Simulation summary

When Zr3N4 (R-3m) is calculated with evGW0, the calculated band-gap energy is 1.91 eV. Experiment gives Zr3N4 (cubic Th3P4 type, I-43d) a band gap of 1.6 eV (direct; spectroscopy combined with theory, soft X-ray spectroscopy).
When NaMo3S3 (P63/m) is calculated with r²SCAN+rVV10, the calculated band-gap energy is 0.00 eV.
When LiScH (P4/nmm) is calculated with DFT-r2SCAN, the calculated band-gap energy is 0.00 eV.
When ScAg4 (I4/m) is calculated with DFT-r2SCAN, the calculated band-gap energy is 0.00 eV.
When LiCaAlN2 (P21/c) is calculated with DFT-HSE06, the calculated band-gap energy is 4.02 eV.
When Hg3P2Cl2 (C2/m) is calculated with r²SCAN+rVV10, the calculated band-gap energy is 0.96 eV.
We ran DFT-HSE06 on CdCN2 (P63/mmc) and found that its calculated band-gap energy is 3.38 eV.
We ran DD-r²SCANH with spin-orbit coupling on Rb2CrO4 (Pnma) and found that its calculated band-gap energy is 6.63 eV.
When NdTiO2N (P212121) is calculated with DFT-r2SCAN (remark: 4f levels left out), the calculated band-gap energy is 1.99 eV.
When KI3Cl2 (Cmcm) is calculated with r²SCAN+rVV10, the calculated band-gap energy is 1.53 eV.
When Cs2MoO2F4 (Cm) is calculated with DD-r²SCANH with spin-orbit coupling, the calculated band-gap energy is 7.60 eV.
When VSeS3 (P-1) is calculated with DFT-HSE06, the calculated band-gap energy is 2.15 eV.
When Li3NbO4 (P-1) is calculated with DFT-HSE06, the calculated band-gap energy is 5.94 eV.
We ran DD-r²SCANH with spin-orbit coupling on ZnGaAlSe4 (I-4) and found that its calculated band-gap energy is 3.38 eV.
When H5IO3 (P21) is calculated with r²SCAN+D4, the calculated band-gap energy is 2.33 eV.
We ran HSE06 with spin-orbit coupling on Cu2ZnSiTe4 (Pmn21) and found that its calculated band-gap energy is 0.99 eV. When Cu2ZnSiTe4 (tetragonal, I-42m) is measured, the band gap is 1.47 eV.
We ran DFT-HSE06 on NaAl2Se3I (Cm) and found that its calculated band-gap energy is 3.08 eV.
When Tl4BSe3Cl (R3m) is calculated with DFT-r2SCAN, the calculated band-gap energy is 1.42 eV.
When MgHgPO4 (P1) is calculated with DFT-HSE06, the calculated band-gap energy is 4.18 eV.
We ran r²SCAN+rVV10 on Cs3Sn2Sb2Br (I4cm) and found that its calculated band-gap energy is 1.39 eV.
When TlCuTe (Pnma) is calculated with DFT-HSE06, the calculated band-gap energy is 0.78 eV.
When RbAuTe (Pmma) is calculated with DFT-HSE06, the calculated band-gap energy is 1.52 eV.
When Si2PF11 (P3m1) is calculated with r²SCAN+rVV10, the calculated band-gap energy is 6.27 eV.
We ran DFT-r2SCAN on CaZnPH (P63mc) and found that its calculated band-gap energy is 1.21 eV.